DFT results

| Compound | Case | Theory | Remark | log10 of the reverse rate per second at 125 °C | log10 of the reverse rate per second at 400 °C |
|---|---|---|---|---|---|
| a Ga dangling bond (backed by three N) near the interface of SiO2 on the polar faces of Al0.25Ga0.75N | 0.6 Å into the Al0.25Ga0.75N from interface 1, the metal face, (0001), of Al0.25Ga0.75N against SiO2, total charge 0, reaction: among the atoms of Ga-Cl + H2O, a step that breaks Al-Cl and forms Al-O | r2SCAN+rVV10 + transition-state theory with a kT/h prefactor | one path at one site in one model; a more direct path may be much lower; may include a change elsewhere in the stack; not checked against measurements | -10.8 | -0.9 |